O diffusing interstitially in CZr (space group Fm-3m) (at rest O takes a site of C and pushes that atom out, under 1 bar of O2, as if the solution stayed dilute and no compound formed) was studied in r2SCAN + harmonic transition-state theory (remark: not checked against measurements; reaching this path from the most stable site may cost more; beyond the dilute limit, so only a formal value), where its common logarithm of the permeability coefficient in atoms per metre per second at 100 °C equals 4.5, its common logarithm of the permeability coefficient in atoms per metre per second at 400 °C equals 10.5 and its common logarithm of the permeability coefficient in atoms per metre per second at 800 °C equals 13.4.
Within r2SCAN + harmonic transition-state theory, Br diffusing interstitially in Al3Ru2 (space group I4/mmm) (in the fastest direction, within the (001) plane, under 1 bar each of HBr and H2, as if the solution stayed dilute and no compound formed) (remark: not checked against measurements; the small cell strains the interstitial, raising its energy; the small cell strains the saddle, raising its energy; reaching this path from the most stable site may cost more) is found to have a common logarithm of the permeability coefficient in atoms per metre per second at 100 °C of -105.1, a common logarithm of the permeability coefficient in atoms per metre per second at 400 °C of -50.8 and a common logarithm of the permeability coefficient in atoms per metre per second at 800 °C of -25.6.
Within r2SCAN+rVV10 + harmonic transition-state theory on rescaled r2SCAN geometries and vibrations, Ar migration by the interstitial mechanism in WN (space group Pm-3m) (at rest Ar takes a site of N and pushes that atom out, under 1 bar of Ar, as if the solution stayed dilute and no compound formed) (remark: not checked against measurements; the lowest interstitial has a host atom off its site, which may take a high barrier to reach; in the undisturbed crystal it would dissolve less, bind to vacancies much more strongly and perhaps move faster; the small cell strains the interstitial, raising its energy; one saddle of the network is mostly a move of host atoms, with an assumed prefactor; a lower path may have been missed; reaching this path from the most stable site may cost more) is found to have a common logarithm of the permeability coefficient in atoms per metre per second at 100 °C of -158.1, a common logarithm of the permeability coefficient in atoms per metre per second at 400 °C of -80.9 and a common logarithm of the permeability coefficient in atoms per metre per second at 800 °C of -45.1.
Cl migration by the interstitial mechanism in TiB2 (space group P6/mmm) (in the fastest direction, within the (001) plane, under 1 bar each of HCl and H2, as if the solution stayed dilute and no compound formed) was studied in PBEsol + harmonic transition-state theory on rescaled r2SCAN geometries and vibrations (remark: not checked against measurements; one hop wasn't confirmed by a DFT saddle, so a barrier may be higher), where its common logarithm of the permeability coefficient in atoms per metre per second at 100 °C equals -165.5, its common logarithm of the permeability coefficient in atoms per metre per second at 400 °C equals -84.2 and its common logarithm of the permeability coefficient in atoms per metre per second at 800 °C equals -46.4.